crystal & system & functional & remark & standard free energy change ΔG° at 25 °C [kJ/mol] \\
\hline
aqueous conversion of [SnF3(OH)(H2O)2] (octahedral, singlet) to [SnF3(OH)(H2O)3] (pentagonal bipyramidal, singlet) & balanced with H2O(l) & PBE0-D3(BJ)/SMD//B3LYP-D4 with no outer waters & not checked against measurements & 34.3 \\
reaction [CdF(H$_2$O)$_5$]⁺ (octahedral, singlet) → [CdF(H$_2$O)$_4$]⁺ (trigonal bipyramidal, singlet) in water & balanced with H2O(l) & LC-ωPBE-D3(BJ)/SMD//B3LYP-D4 with no outer waters & not checked against measurements & 1.0 \\
aqueous conversion of [MoO2(O2)(H2O)2] (roughly trigonal prismatic, singlet, ligand bound by 2 O) to [MoO(O2)(OH)2(H2O)] (octahedral, singlet, ligand bound by 2 O) & balanced by liquid water; ligand, in any protonation state: peroxide & LC-ωPBE-D3(BJ)/SMD//B3LYP-D4 with no outer waters & not checked against measurements & 1.0 \\
aqueous conversion of [Ta(C6H5O)(OH)4(H2O)] (octahedral, singlet, ligand bound by 1 phenolic O) to [Ta(C6H5O)(OH)4] (trigonal bipyramidal, singlet, ligand bound by 1 phenolic O) & balanced by liquid water; ligand, in any protonation state: phenolate & r2SCAN-D4/SMD//B3LYP-D4 with no outer waters & not checked against measurements & 18.9 \\
the aqueous conversion of [Sn(C2O4)(H2O)2] (distorted seesaw, singlet, ligand bound by 2 carboxyl O) to [Sn(C2O4)(H2O)3] (square pyramidal, singlet, ligand bound by 2 carboxyl O) & balanced by liquid water; ligand, in any protonation state: oxalate & LC-ωPBE-D3(BJ)/SMD//B3LYP-D4 with no outer waters & not checked against measurements & 11.3 \\
aqueous conversion of [MoO2(C2O4)(H2O)2] (distorted octahedral, singlet, ligand bound by 2 carboxyl O) to [MoO2(C2HO4)(OH)(H2O)] (octahedral, singlet, ligand bound by 2 carboxyl O, protonated at carboxyl O) & balanced by liquid water; ligand, in any protonation state: oxalate & ωB97M-V/SMD//B3LYP-D4 with no outer waters & not checked against measurements & -8.0 \\
aqueous conversion of [Ru(C6H5O7)(H2O)3] (octahedral, doublet, ligand bound by 1 alcohol O and 2 carboxyl O, protonated at carboxyl O) to [Ru(C6H6O7)(OH)(H2O)3] (octahedral, doublet, ligand bound by 1 alcohol O and 1 carboxyl O, protonated at carboxyl O ×2) & balanced by liquid water; ligand, in any protonation state: citrate & LC-ωPBE-D3(BJ)/SMD//B3LYP-D4 with no outer waters & not checked against measurements & 30.1 \\
aqueous conversion of [Ce(SO4)2(OH)(H2O)5]²⁻ (dodecahedral, doublet, ligand bound by 2 sulfuryl O) to [Ce(SO4)2(OH)(H2O)4]²⁻ (dodecahedral, doublet, ligand bound by 3 sulfuryl O) & balanced by liquid water; ligand, in any protonation state: sulfate & r2SCAN-D4/SMD//B3LYP-D4 with no outer waters & not checked against measurements; Ce's f orbital was held fixed, which can move it by several kJ/mol & -14.3 \\